Simulation summary

| Crystal | Space group | measured | Theory | Elastic constant C33 [GPa] | Elastic constant C44 [GPa] | Poisson's ratio (Hill average) | Longitudinal speed of sound in a polycrystal [km/s] | Transverse speed of sound in a polycrystal [km/s] | Elastic Debye temperature [K] |
|---|---|---|---|---|---|---|---|---|---|
| wurtzite CdTe | P63mc | CdTe (F-43m): longitudinal speed of sound = 3.08 km/s; CdTe (phase not stated): Debye temperature = 158 K (bulk value); CdTe (zincblende, F-43m): Poisson's ratio = 0.41, transverse speed of sound = 1.7 km/s (300 K) | PBE+D3 | 65.94 | 9.94 | 0.365 | 3.115 | 1.438 | 147.3 |